DFT results

r²SCAN run on tetragonal Ga1 Hf1 Ru2 (P4/mmm) finished: ΔHf = -0.65 eV/atom
SCAN+rVV10 run on monoclinic Cs2 Ge1 H6 Si1 (Pm) finished: ΔHf = -0.22 eV/atom
LAK run on Ti6C5 (C2/m) (remark: doubtful: it includes the strain energy of another functional's geometry) finished: ΔHf = -0.95 eV/atom
HSE run on orthorhombic Nb1 Si1 Ta1 (Fmmm) finished: ΔHf = -0.69 eV/atom